DFT results

* non-crystalline InGaZnO4, O atom (neighbours Ga at 1.81 Å (which has 4 O), In at 2.14 Å (5 O), In at 2.60 Å (6 O); 2.55 Å from the defect) at interstitial H (charge -1; as H on metal; nearest metals Ga at 1.6 Å, In at 2.1 Å, In at 2.7 Å, Zn at 3.3 Å and In at 3.4 Å): LAK on r²SCAN geometries (remark: such values missed their lab check; a learned potential made the glass; usually not the lowest form at this charge) quadrupole coupling C_Q of ¹⁷O 4.13 MHz, field-gradient asymmetry η 0.80